{"formula": "YGaSi2O7", "sg": "C2", "xc": "DFT-LDA", "conduction-band effective mass [m_e]": 0.48}
{"formula": "Al2O6Sr3", "sg": "I4/mmm", "xc": "r²SCAN", "conduction-band effective mass [m_e]": 0.61}
{"formula": "BiNbO4", "sg": "I41/a", "xc": "GGA-PBEsol", "conduction-band effective mass [m_e]": 0.97}
{"formula": "CdCu2S2SiTe2", "sg": "C2", "xc": "AM05+U", "conduction-band effective mass [m_e]": 0.13}
{"formula": "CdCu2S2Se2Si", "sg": "Fmm2", "xc": "mBEEF", "conduction-band effective mass [m_e]": 0.19}
{"formula": "O9Sn2Sr3Ti", "sg": "P-3m1", "xc": "GGA-PBEsol", "conduction-band effective mass [m_e]": 0.52}
{"formula": "K2LaYO4", "sg": "P2/m", "xc": "GGA-PBEsol", "remark": "doubtful", "conduction-band effective mass [m_e]": 0.75}
{"formula": "AlHfLiPt", "sg": "F-43m", "xc": "LAK", "conduction-band effective mass [m_e]": 1.44}
{"formula": "GeMgS4Tl2", "sg": "I-42m", "xc": "r²SCAN", "conduction-band effective mass [m_e]": 0.34}
{"formula": "As2Ba4Bi2InTl3", "sg": "Cm", "xc": "PBEsol+D3(BJ)", "conduction-band effective mass [m_e]": 0.39}
{"formula": "PbSi7C8", "sg": "P-4m2", "xc": "GGA-PBEsol", "conduction-band effective mass [m_e]": 0.33}
{"formula": "Mg3Si2Sr", "sg": "Pn-3m", "xc": "LMBJ", "remark": "doubtful: the gap is so narrow that the bands may be inverted", "conduction-band effective mass [m_e]": 0.18}
{"formula": "Ba2Bi2OSr2", "sg": "I4/mmm", "xc": "DFT-LDA", "conduction-band effective mass [m_e]": 0.16}
{"formula": "BaCa2O5Sr2", "sg": "C2/m", "xc": "SCAN+rVV10", "conduction-band effective mass [m_e]": 0.54}
{"formula": "Ba2MgTe2I2", "sg": "I4/mmm", "xc": "LAK", "conduction-band effective mass [m_e]": 0.34}
{"formula": "SrCaNI", "sg": "P-3m1", "xc": "TM", "conduction-band effective mass [m_e]": 0.71}
{"formula": "Mg3O8Sn2Zn", "sg": "R-3m", "xc": "r²SCAN", "conduction-band effective mass [m_e]": 0.28}
{"formula": "HgMg3SeTe3", "sg": "Amm2", "xc": "r2SCAN+D4+SOC", "conduction-band effective mass [m_e]": 0.14}
{"formula": "Ca2GeN4Si", "sg": "I-4", "xc": "AK13", "conduction-band effective mass [m_e]": 2.18}
{"formula": "Pb3SeSn2Te4", "sg": "I4mm", "xc": "r²SCAN", "conduction-band effective mass [m_e]": 0.49}
{"formula": "Ba3O9PbZr2", "sg": "P-3m1", "xc": "GGA-PBEsol", "conduction-band effective mass [m_e]": 0.64}
{"formula": "Cd4MgSeTe4", "sg": "R3m", "xc": "rev-vdW-DF2", "conduction-band effective mass [m_e]": 0.05}
{"formula": "ordered Ge0.75Si0.25", "sg": "P-4m2", "xc": "GFN1-xTB (tight binding)", "remark": "doubtful: the gap is so narrow that the bands may be inverted", "conduction-band effective mass [m_e]": 0.33}
{"formula": "AlAs2In4P3", "sg": "R3m", "xc": "SCAN+rVV10", "conduction-band effective mass [m_e]": 0.06}
{"formula": "Cl2ILi", "sg": "P63/mmc", "xc": "r²SCAN", "conduction-band effective mass [m_e]": 0.55}
{"formula": "CaIInO6", "sg": "P312", "xc": "r2SCAN+D3(BJ)-ATM", "conduction-band effective mass [m_e]": 0.48}
{"formula": "Cs4I2O", "sg": "I4/mmm", "xc": "r²SCAN", "conduction-band effective mass [m_e]": 0.37}
{"formula": "ordered CaSe0.25Te0.75", "sg": "R3m", "xc": "GGA-PBEsol", "conduction-band effective mass [m_e]": 0.30}
{"formula": "calcite-type CMgO3", "case": "biaxial ε_∥ = -0.75%, (0001) plane", "xc": "GGA-PBEsol", "conduction-band effective mass [m_e]": 1.18}
{"formula": "Al3GaN8Sc4", "sg": "R3m", "xc": "r²SCAN", "conduction-band effective mass [m_e]": 0.41}
{"formula": "HfPt2Se5Te", "sg": "Cm", "xc": "mTASK", "conduction-band effective mass [m_e]": 0.97}
{"formula": "Br4CuGa", "sg": "I-4", "xc": "HSE", "conduction-band effective mass [m_e]": 0.43}